First-principles data

When a Zn atom (neighbours O at 1.92, 1.93 and 1.94 Å; H at 1.76 Å; nearest metal Zn at 3.12 Å; 1.76 Å from the defect) at an O vacancy holding two H (charge +2; as one H on metal and a hydroxyl; the missing O was bonded to 2 In, 1 Ga and 1 Zn; nearest metals Zn at 2.0 Å, In at 2.2 Å, In at 2.3 Å, Ga at 2.5 Å and In at 3.4 Å) in amorphous phase of In-Ga-Zn-O with 1:2:1 cation stoichiometry is calculated with LAK on r2SCAN geometries (remark: such values missed their lab check; a learned potential made the glass), the ⁶⁷Zn quadrupole coupling constant (C_Q) is 18.6 MHz and the EFG asymmetry parameter η is 0.48. When CHCCHCHC(a) → CCHCHC(a) + CH(a) on the platinum (111) surface is calculated with RPBE//rev-vdW-DF2 (remark: not checked against measurements), the energy change of the surface reaction, each species adsorbed on its own is -0.12 eV.